the gas-phase ion-pair formation e⁻ + SiCl3(StBu) → SiCl2(StBu)⁺ + Cl⁻ + e⁻ by B2GP-PLYP-D3(BJ)//ωB97X-D3(BJ) (remark: not checked against measurements) → thermodynamic energy threshold E_thr at 0 K 7.82 eV
gas-phase DEA channel SnF2(NH2) + e⁻ → SnF2⁻ + NH2 by CCSD(T)//ωB97X-D3(BJ) (remark: not checked against measurements) → thermodynamic energy threshold E_thr at 0 K -0.05 eV
gas-phase dissociative ionization e⁻ + SiMe3(NC4H8) → SiMe3⁺ + NC4H8 + 2 e⁻, ligand: pyrrolidino by r2SCAN-D4//ωB97X-D3(BJ) (remark: not checked against measurements) → thermodynamic energy threshold E_thr at 0 K 9.96 eV
gas-phase dissociative electron attachment e⁻ + SiMe2(NEt2) → SiMe(NEt2) + CH3⁻ by r2SCAN-D4//ωB97X-D3(BJ) (remark: not checked against measurements) → thermodynamic energy threshold E_thr at 0 K 2.25 eV
the gas-phase dissociative ionization e⁻ + NOI → NI⁺ + O + 2 e⁻ by r2SCAN-D4//ωB97X-D3(BJ) (remark: not checked against measurements) → thermodynamic energy threshold E_thr at 0 K 15.47 eV
F-loss channel forming SiHI2⁻ in DEA to gaseous SiHFI2 by ωB97M-V//ωB97X-D3(BJ) (remark: not checked against measurements) → thermodynamic energy threshold E_thr at 0 K 3.46 eV
Cl-loss channel forming HfCl(OH)2⁻ in DEA to gaseous HfCl2(OH)2 by PBE0-D3(BJ)//ωB97X-D3(BJ) (remark: not checked against measurements) → thermodynamic energy threshold E_thr at 0 K 4.56 eV
dissociative electron capture by gaseous CF2BrCF2Br to form atomic bromine and CF2BrCF2⁻ (a loose cluster of fragments), parent molecule: 1,2-dibromotetrafluoroethane by r2SCAN-D4//ωB97X-D3(BJ) (remark: not checked against measurements) → thermodynamic energy threshold E_thr at 0 K 0.21 eV
the gas-phase dissociative ionization e⁻ + ZrCl3(OiPr) → ZrCl3⁺ + OiPr + 2 e⁻ by PBE0-D3(BJ)//ωB97X-D3(BJ) (remark: not checked against measurements) → thermodynamic energy threshold E_thr at 0 K 12.77 eV
gas-phase electron-impact dissociative ionization e + Ru(CO)4(PH3) → Ru(CO)3(PH3)⁺ + CO + 2e by ωB97M-V//ωB97X-D3(BJ) (remark: not checked against measurements; far from the other functionals) → thermodynamic energy threshold E_thr at 0 K 7.97 eV
the gas-phase dissociative ionization e⁻ + V(OH)2 → V(OH)⁺ + OH + 2 e⁻ by r2SCAN-D4//ωB97X-D3(BJ) (remark: not checked against measurements) → thermodynamic energy threshold E_thr at 0 K 12.00 eV
gas-phase dissociative electron attachment e⁻ + SnMe3(CF3) → SnMe3⁻ + CF3 by B2GP-PLYP-D3(BJ)//ωB97X-D3(BJ) (remark: not checked against measurements) → thermodynamic energy threshold E_thr at 0 K 1.44 eV
I-loss channel forming IrO⁻ in DEA to gaseous IrOI by CCSD(T)//ωB97X-D3(BJ) (remark: not checked against measurements; some of this molecule's thresholds have a large triples correction; a ground state's spin is unsure) → thermodynamic energy threshold E_thr at 0 K 0.79 eV
gas-phase reaction e + InH(OH) → OH⁺ + InH + 2e by CCSD(T)//ωB97X-D3(BJ) (remark: not checked against measurements) → thermodynamic energy threshold E_thr at 0 K 15.32 eV
the gas-phase dissociative ionization e⁻ + Htfac → CH3C(O)CHC(CF2)OH + F⁺ + 2 e⁻, parent molecule: trifluoroacetylacetone (enol) by r2SCAN-D4//ωB97X-D3(BJ) → thermodynamic energy threshold E_thr at 0 K 22.23 eV
gas-phase dissociative ionization e⁻ + Rh(cod) → Rh⁺ + cod + 2 e⁻, cod: 1,5-cyclooctadiene by ωB97M-V//ωB97X-D3(BJ) (remark: not checked against measurements; far from the other functionals; an atom's spin-orbit lowering may be too small) → thermodynamic energy threshold E_thr at 0 K 9.85 eV